## fcc gold(110)/orthorhombic aluminum titanate (010) interface
r2SCAN+rVV10 results
shortest nearest-neighbor distance across the interface: 2.25 angstrom
interface dipole potential: -0.00752 eV